- In₃PSb₂ in No. 44: SevenNet-0 (machine-learned potential) volume 33.0 Å³ per atom
- Ag₂Fe₃NiPt₆ in No. 12: MACE-MPA-0 (machine-learned potential) bulk modulus 196 GPa
- Al₂GaInN₄ in No. 8, point defect Va_Ga⁰ (site 1 of 2), 32-atom supercell, referenced to the pure elements: r2SCAN (remark: doubtful: it includes the strain energy of another functional's geometry) formation energy 7.32 eV
- AsO₁₄Sb₃Si₂ in No. 143: SCAN (remark: doubtful) hole mass (harmonic mean over directions) 3.882 m_e